| formula | space group | case | method | remark | result |
|---|---|---|---|---|---|
| C2F2O4Xe | #12 | -3% (100) biaxial strain | HSE12 | doubtful | hole mass (harmonic mean over directions) 3.656 m_e |
| Nb3Ru5Ti2 | #123 | - | PET-MAD-S 1.6 (machine-learned potential) | - | bulk modulus 177 GPa |
| RhCo2 | Fd-3m | - | PBEsol+DMFT | - | largest lasting moment of a d shell in the paramagnet 0.883 μB; largest instantaneous moment of a d shell 1.651 μB; mass enhancement of the quasiparticles 2.118 |
| CaFeGe2Ir | #119 | - | SevenNet-l3i5 (machine-learned potential) | - | bulk modulus 89 GPa |